Calculated properties

DFT-r2SCAN predicts that Pd8Cu2Ga [C2/m] has a L* (CIELAB colour) of 83, an a* coordinate in CIELAB color space of 1, a b* (CIELAB color) of 4 and a chroma C* of 4.
DFT-r2SCAN predicts that intermetallic SrPdZnGa2 [I-4m2, tetragonal] has a L* (CIELAB colour) of 83, an a* coordinate in CIELAB color space of -3, a b* (CIELAB color) of 7 and a chroma C* of 8.
DFT-r2SCAN gives calcium nickel silicide (Ca2Ni3Si2) [C2/m, monoclinic] a L* (CIELAB colour) of 75, an a* coordinate in CIELAB color space of 0.00, a b* (CIELAB color) of 5 and a chroma C* of 5.
DFT-r2SCAN predicts that intermetallic HfPt5Zn2 [I4/mmm, tetragonal] has a L* (CIELAB colour) of 77, an a* coordinate in CIELAB color space of 1, a b* (CIELAB color) of -7 and a chroma C* of 7.
r2SCAN+rVV10 predicts that AgCu2TeSe4 [I-42m, tetragonal] has a L* (CIELAB colour) of 72, an a* coordinate in CIELAB color space of -1, a b* (CIELAB color) of 9 and a chroma C* of 9.
DFT-r2SCAN predicts that scandium molybdenum silicide (Sc2Mo4Si5) [Ibam, orthorhombic] has a L* (CIELAB colour) of 77, an a* coordinate in CIELAB color space of 1, a b* (CIELAB color) of 1 and a chroma C* of 1.
DFT-r2SCAN predicts that Zr4CN3 [R-3m] has a L* (CIELAB colour) of 85, an a* coordinate in CIELAB color space of 6, a b* (CIELAB color) of 56 and a chroma C* of 57.
DFT-r2SCAN gives intermetallic SrMgZn17 [R3m, rhombohedral] a L* (CIELAB colour) of 90, an a* coordinate in CIELAB color space of -1, a b* (CIELAB color) of -1 and a chroma C* of 1.
DFT-r2SCAN gives bismuth titanium sulfide (BiTiS2) [P2/c, monoclinic] a L* (CIELAB colour) of 72, an a* coordinate in CIELAB color space of -3, a b* (CIELAB color) of 2 and a chroma C* of 4.
DFT-r2SCAN gives Ca2IrPtAl4 [Amm2] a L* (CIELAB colour) of 76, an a* coordinate in CIELAB color space of 9, a b* (CIELAB color) of 9 and a chroma C* of 13.
DFT-r2SCAN gives intermetallic WMo2 [Fmmm, orthorhombic] a L* (CIELAB colour) of 81, an a* coordinate in CIELAB color space of 1, a b* (CIELAB color) of 0.00 and a chroma C* of 1.
DFT-r2SCAN predicts that intermetallic La3Ni4 [Cmcm, orthorhombic] has a L* (CIELAB colour) of 79, an a* coordinate in CIELAB color space of 0.00, a b* (CIELAB color) of 2 and a chroma C* of 2.
r2SCAN+rVV10 predicts that tin bismuth arsenide (SnBiAs) [C2/m, monoclinic] has a L* (CIELAB colour) of 78, an a* coordinate in CIELAB color space of 0.00, a b* (CIELAB color) of -4 and a chroma C* of 4.
DFT-r2SCAN predicts that Tm5Mg24 [I-43m] has a L* (CIELAB colour) of 88, an a* coordinate in CIELAB color space of 4, a b* (CIELAB color) of 1 and a chroma C* of 4.
DFT-r2SCAN predicts that zirconium copper arsenide (Zr2Cu4As5) [I4/mmm, tetragonal] has a L* (CIELAB colour) of 78, an a* coordinate in CIELAB color space of 0.00, a b* (CIELAB color) of 5 and a chroma C* of 5.
r2SCAN+rVV10 predicts that barium zirconium selenide (BaZr2Se4) [Cmcm, orthorhombic] has a L* (CIELAB colour) of 60, an a* coordinate in CIELAB color space of -1, a b* (CIELAB color) of -1 and a chroma C* of 1.
DFT-r2SCAN gives ScNiBN [P4/nmm] a L* (CIELAB colour) of 64, an a* coordinate in CIELAB color space of -1, a b* (CIELAB color) of -4 and a chroma C* of 4.
DFT-r2SCAN gives intermetallic InGa2Sn3 [Pn-3m, cubic] a L* (CIELAB colour) of 90, an a* coordinate in CIELAB color space of 2, a b* (CIELAB color) of 3 and a chroma C* of 3.
DFT-r2SCAN predicts that Mg4Ag4Zn3 [I4/mmm] has a L* (CIELAB colour) of 90, an a* coordinate in CIELAB color space of -3, a b* (CIELAB color) of 2 and a chroma C* of 3.
r2SCAN+rVV10 predicts that TaNi2Te2S [P2_1/m, monoclinic] has a L* (CIELAB colour) of 70, an a* coordinate in CIELAB color space of 3, a b* (CIELAB color) of -1 and a chroma C* of 3.
r2SCAN+rVV10 gives gold tin antimonide (AuSn2Sb2) [Pbam, orthorhombic] a L* (CIELAB colour) of 89, an a* coordinate in CIELAB color space of 0.00, a b* (CIELAB color) of -1 and a chroma C* of 1.
DFT-r2SCAN gives Pd4Cu3Te [Fmmm] a L* (CIELAB colour) of 81, an a* coordinate in CIELAB color space of -1, a b* (CIELAB color) of 8 and a chroma C* of 8.
DFT-r2SCAN predicts that Y2Mg3Ag9 [C222] has a L* (CIELAB colour) of 86, an a* coordinate in CIELAB color space of 3, a b* (CIELAB color) of 9 and a chroma C* of 10.
DFT-r2SCAN gives intermetallic BaIn2Sn4 [Cmmm, orthorhombic] a L* (CIELAB colour) of 86, an a* coordinate in CIELAB color space of 0.00, a b* (CIELAB color) of -1 and a chroma C* of 1.
DFT-r2SCAN predicts that YRu2RhGa4 [R-3m] has a L* (CIELAB colour) of 78, an a* coordinate in CIELAB color space of -1, a b* (CIELAB color) of 5 and a chroma C* of 5.
DFT-r2SCAN predicts that intermetallic Au2TiAl [P4/mmm, tetragonal] has a L* (CIELAB colour) of 78, an a* coordinate in CIELAB color space of -3, a b* (CIELAB color) of 0.00 and a chroma C* of 3.
r2SCAN+rVV10 predicts that barium silver bismuth arsenide (BaAg2BiAs) [P4/nmm, tetragonal] has a L* (CIELAB colour) of 68, an a* coordinate in CIELAB color space of -2, a b* (CIELAB color) of -7 and a chroma C* of 7.
DFT-r2SCAN predicts that rhodium titanium selenide (RhTi3Se6) [R-3, rhombohedral] has a L* (CIELAB colour) of 68, an a* coordinate in CIELAB color space of 2, a b* (CIELAB color) of -1 and a chroma C* of 2.
DFT-r2SCAN predicts that intermetallic CaIn2Sn6 [C2/m, monoclinic] has a L* (CIELAB colour) of 92, an a* coordinate in CIELAB color space of 0.00, a b* (CIELAB color) of 1 and a chroma C* of 1.
DFT-r2SCAN predicts that niobium nickel boride (NbNiB2) [Pnma, orthorhombic] has a L* (CIELAB colour) of 78, an a* coordinate in CIELAB color space of 0.00, a b* (CIELAB color) of 7 and a chroma C* of 7.
DFT-r2SCAN predicts that MgZn3Al12 [P4/mmm] has a L* (CIELAB colour) of 95, an a* coordinate in CIELAB color space of -1, a b* (CIELAB color) of -1 and a chroma C* of 2.
r2SCAN+rVV10 predicts that lanthanum gallium iodide (La3GaI3) [I4_132, cubic] has a L* (CIELAB colour) of 58, an a* coordinate in CIELAB color space of 2, a b* (CIELAB color) of 4 and a chroma C* of 4.